Computed values

According to DD-RSH-CAM, Ag on C's site in Si2CN4 (Aea2) has a shortest Ag–N bond length, q = +1 of 2.18 Å, an Ag displacement from the ideal lattice site, charge state +1 of 1.62 Å, a shortest Ag–N bond length, q = 0 of 2.04 Å, an Ag displacement from the ideal lattice site, charge state 0 of 1.24 Å, a shortest Ag–N bond length, q = -1 of 1.93 Å and an Ag displacement from the ideal lattice site, charge state -1 of 0.70 Å.